Calculated properties

formula	space group	system	functional	remark	surface energy per unit area [J/m^2]
Co3Fe(111) surface	Pm-3m	6.0 Å film	r2SCAN	-	2.47
InAl5N6(010) surface	C2/m	8.9 Å film	r2SCAN	doubtful: it includes the strain energy of another functional's geometry	3.48